DFT results

RbAgSeTe₂ (C2/c, monoclinic)
functional: WC
remark: doubtful: it includes the strain energy of another functional's geometry
formation energy: -0.34 eV atom⁻¹

Ba2SrSnO (P4/mmm)
functional: r²SCAN
formation energy: -1.63 eV atom⁻¹

Ba₃Mg₂Zn (P4/mmm, tetragonal)
functional: optB86b-vdW
remark: doubtful: it includes the strain energy of another functional's geometry
formation energy: -0.12 eV atom⁻¹

Ba2LaTaSe6 (R-3)
functional: optB86b-vdW
remark: doubtful: it includes the strain energy of another functional's geometry
formation energy: -1.56 eV atom⁻¹

Hf₂IClBr₄ (Pm, monoclinic)
functional: r²SCAN
remark: doubtful: it includes the strain energy of another functional's geometry
formation energy: -1.62 eV atom⁻¹

W₂Ag (Fmmm, orthorhombic)
functional: r²SCAN
formation energy: 0.47 eV atom⁻¹

Pb₃Ge₅ (Amm2, orthorhombic)
functional: r²SCAN
formation energy: 0.22 eV atom⁻¹

IrZn₂Ge (P6₃/mmc, hexagonal)
functional: LDA
remark: doubtful: it includes the strain energy of another functional's geometry
formation energy: -0.22 eV atom⁻¹

RbY2CsS4 (P-6m2)
functional: LDA
formation energy: -2.06 eV atom⁻¹

HfTi₂InC (P4/mmm, tetragonal)
functional: SCAN
remark: doubtful: it includes the strain energy of another functional's geometry
formation energy: -0.66 eV atom⁻¹

CoNiSi2 (Pmn21)
functional: HSE06
remark: doubtful: it includes the strain energy of another functional's geometry
formation energy: -0.43 eV atom⁻¹

Sr₈Co₃Ru (Pm3̄m, cubic)
functional: r²SCAN
remark: doubtful
formation energy: 0.56 eV atom⁻¹

YInF₆ (Fm3̄m, cubic)
functional: r²SCAN
formation energy: -3.61 eV atom⁻¹

YAlCO (P6₃mc, hexagonal)
functional: RPA@r²SCAN
formation energy: -1.91 eV atom⁻¹

Ge4S7O (P1)
functional: r²SCAN+rVV10
formation energy: -0.56 eV atom⁻¹

Mg₂CdZn₃Te₆ (P3m1, trigonal)
functional: BLYP
formation energy: -0.68 eV atom⁻¹

Al₅N₄As (Imm2, orthorhombic)
functional: r²SCAN
formation energy: -1.19 eV atom⁻¹

phi-AgIn2 (I4/mcm)
functional: LDA
remark: doubtful: it includes the strain energy of another functional's geometry
formation energy: -0.04 eV atom⁻¹

Mn₂Sn (P4/nmm, tetragonal)
functional: PET-OMat-S (machine-learned potential)
formation energy: 0.13 eV atom⁻¹

Co2PdSn4 (R-3m)
functional: BLYP
formation energy: 0.07 eV atom⁻¹

Fe₇Ga (I4/mmm, tetragonal)
functional: r²SCAN
formation energy: -0.06 eV atom⁻¹

RbKZnO₂ (I4mm, tetragonal)
functional: LDA
formation energy: -1.45 eV atom⁻¹

CsInW₂O₈ (P3̄m1, trigonal)
functional: HSE06
formation energy: -2.10 eV atom⁻¹

Sc4Ag4AlGa3 (Imm2)
functional: optPBE-vdW
formation energy: -0.42 eV atom⁻¹